Calculated properties

1. HfSe3 (P21/m), -0.5% biaxial strain in the (001) plane: rVV10 (remark: without LO-TO splitting) highest phonon wavenumber at q = 0 (without LO–TO splitting) 256 1/cm; vs experimental value: unstrained HfSe3 (type B, P21/m): highest zone-centre phonon 296 cm⁻¹ (Ag diatomic stretching mode, Raman scattering)
2. HfPt8 (I4/mmm): SevenNet-0 (machine-learned potential) (remark: without LO-TO splitting) highest phonon wavenumber at q = 0 (without LO–TO splitting) 130 1/cm